Computed values

rev-vdW-DF2 gives the reaction cyclo[C(O)CCHCHCHCCHCH]* → CHCHCCHCHCHCCO* on Rh(100) a length of the breaking C-C bond at the TS of 1.80 angstrom, a TS imaginary mode frequency with a frozen slab (absolute value) of 454 1/cm, a transition-state net Bader charge of the adsorbate of -0.71 e and a ZPE difference between transition state and initial state of -0.07 eV.